formula	space group	theory	refraction index	birefringence magnitude
Rb2PbF4	Pnma	r²SCAN, of the electrons alone, at long wavelengths	1.573	0.080
trirutile Li2GeF6	-	r²SCAN, of the electrons alone, at long wavelengths	1.434	0.013